rhombohedral intermetallic ScCuAu4Zn2 [No. 166] by r2SCAN meta-GGA -> volume 16 Å³ per atom
K2LiMnCl5 [Cmc21] by r2SCAN+U+rVV10 -> volume 24 Å³ per atom
orthorhombic TlCuNpSe3 (thallium copper neptunium selenide) [No. 63] by r2SCAN+rVV10 -> volume 26 Å³ per atom
Zr2MnAg [P4/mmm] by r2SCAN meta-GGA -> volume 19 Å³ per atom
tetragonal MgFeRu2C (magnesium iron ruthenium carbide) [No. 123] by r2SCAN meta-GGA -> volume 13 Å³ per atom
monoclinic C16H14CoN8 [No. 14] by r2SCAN+rVV10 -> volume 10 Å³ per atom
triclinic BaAu2SiSe3S [No. 1] by r2SCAN+rVV10 -> volume 26 Å³ per atom
CaAu6In5 [C2/m] by r2SCAN meta-GGA -> volume 22 Å³ per atom